{"formula": "ScRh2Ga", "sg": "Fm-3m", "xc": "r2SCAN", "density of states at the Fermi level [per eV per atom]": 0.13}
{"formula": "Ag4Ca2Ba", "sg": "Immm, No. 71", "xc": "r2SCAN", "density of states at the Fermi level [per eV per atom]": 0.43}
{"formula": "MoNi6Ga", "sg": "P4/mmm", "xc": "r2SCAN", "density of states at the Fermi level [per eV per atom]": 0.81}
{"formula": "La8GeTe4S3", "sg": "R-3m, No. 166", "xc": "r²SCAN+rVV10", "density of states at the Fermi level [per eV per atom]": 0.47}
{"formula": "YSc3Ni2", "sg": "C2/m", "xc": "r2SCAN", "density of states at the Fermi level [per eV per atom]": 0.72}
{"formula": "Ga8Cu3Lu3", "sg": "Immm, No. 71", "xc": "r2SCAN", "density of states at the Fermi level [per eV per atom]": 0.29}
{"formula": "Sc2Mg3Zn3", "sg": "R3m", "xc": "r2SCAN", "density of states at the Fermi level [per eV per atom]": 0.37}
{"formula": "AlGa2Nb", "sg": "I4/mmm, No. 139", "xc": "r2SCAN", "density of states at the Fermi level [per eV per atom]": 0.14}
{"formula": "Ir3La6P", "sg": "P2_1/m, No. 11", "xc": "r2SCAN", "density of states at the Fermi level [per eV per atom]": 0.54}
{"formula": "Hg", "sg": "Cmmm, No. 65", "xc": "r2SCAN", "density of states at the Fermi level [per eV per atom]": 0.27}
{"formula": "Cu6Mg6Y", "sg": "Immm, No. 71", "xc": "r2SCAN", "density of states at the Fermi level [per eV per atom]": 0.43}
{"formula": "Sc3Ru", "sg": "Immm", "xc": "r2SCAN", "density of states at the Fermi level [per eV per atom]": 0.83}
{"formula": "Al4PdSr2Si3", "sg": "P-4m2, No. 115", "xc": "r2SCAN", "density of states at the Fermi level [per eV per atom]": 0.22}
{"formula": "Cu5Ge", "sg": "C2/m", "xc": "r2SCAN", "density of states at the Fermi level [per eV per atom]": 0.28}
{"formula": "Pd4NiSe8", "sg": "R-3m, No. 166", "xc": "r2SCAN", "density of states at the Fermi level [per eV per atom]": 0.22}
{"formula": "Sn6LaSr", "sg": "R-3m, No. 166", "xc": "r2SCAN", "density of states at the Fermi level [per eV per atom]": 0.52}